Computed values

With r²SCAN, we obtain for Gd2PdSb4 (No. 115) a shear modulus of 29 GPa and a Young's modulus of 76 GPa.